We ran r²SCAN+rVV10 on the (10-1) surface of monoclinic InBi2Se4I (space group C2/m, #12) and found that its surface energy σ is 0.22 J/m².
When the (0001) surface of hexagonal Te2Se (space group P6_3mc, #186) is calculated with r²SCAN+rVV10, the surface energy σ is 0.19 J/m².
We ran DFT (r2SCAN) on the (001) surface of orthorhombic strontium trisulfide (SrS3) (space group Aea2, #41) (remark: may be polar) and found that its surface energy σ is 0.51 J/m².
When the (102) surface of Sr3Ti2O6 (space group I4/mmm) is calculated with DFT (r2SCAN) (remark: perhaps lowered by a distortion), the surface energy σ is 1.06 J/m².
We ran DFT (r2SCAN) on the (210) surface of A15 V3Ge and found that its surface energy σ is 2.29 J/m².
We ran DFT (r2SCAN) on the (110) surface of tetragonal Cu3AsTe4 (space group I-42m, #121) and found that its surface energy σ is 0.32 J/m².
When the (110) surface of NaAlTe2 (space group I4/mcm) is calculated with r²SCAN+rVV10, the surface energy σ is 0.26 J/m².
We ran r²SCAN+rVV10 on the (110) surface of rock-salt lead selenide (space group Fm-3m, #225) and found that its surface energy σ is 0.48 J/m².
When the (021) surface of orthorhombic Ni2GeP (space group Pbcm, #57) (no spin) is calculated with DFT (r2SCAN), the surface energy σ is 1.30 J/m².
When the (011) surface of orthorhombic WKSbO6 (space group Ima2, #46) is calculated with DFT (r2SCAN), the surface energy σ is 0.81 J/m².
We ran DFT (r2SCAN) on the (11-20) surface of Fe2Si (space group P-3m1) and found that its surface energy σ is 2.11 J/m².
When the (110) surface of B20 RuGe is calculated with DFT (r2SCAN), the surface energy σ is 1.81 J/m².
When the (010) surface of monoclinic RuMg2NdO6 (space group Pc, #7) is calculated with DFT (r2SCAN), the surface energy σ is 1.42 J/m².
When the (0001) surface of trigonal Mo2Te3Se (space group P3m1, #156) is calculated with r²SCAN+rVV10, the surface energy σ is 0.20 J/m².
We ran DFT (r2SCAN) on the (130) surface of orthorhombic GaNb4C2 (space group Cmcm, #63) and found that its surface energy σ is 2.08 J/m².
We ran DFT (r2SCAN) on the (100) surface of tetragonal La2CaSe4 (space group I-42d, #122) (another cut) and found that its surface energy σ is 0.65 J/m².